r2SCAN gives an O atom (bonded to 3 In and 1 Zn; 2.47 Å from the defect) at an O vacancy with one H 3.6 Å away (charge -1; as H on metal; the missing O was bonded to 3 In and 1 Zn; the metals nearest to the vacant site are In at 1.7 Å, In at 2.0 Å, In at 2.3 Å, In at 3.5 Å and In at 3.9 Å) in amorphous In-Ga-Zn oxide (In:Ga:Zn = 10:1:1) (remark: such values missed their lab check; a learned potential made the glass; it may ionize in a larger cell; metals trap two of the electrons, and in HSE06 such forms are almost never as stable as charge +1) a ¹⁷O quadrupole coupling C_Q (eQV_zz/h) of 3.02 MHz and an EFG asymmetry parameter η of 0.58. PBEsol on HSE06 geometries predicts that Nb_Zr-Hᵢ in monoclinic ZrO₂ [P2₁/c, monoclinic] (q = -1, S = 1/2, approximately C1 symmetry) has an integrated spin density summed over all H sites of 0.00 electrons, an integrated spin density summed over all Nb sites of 0.66 electrons, an integrated spin density summed over all O sites of 0.21 electrons and an integrated spin density summed over all Zr sites of 0.12 electrons.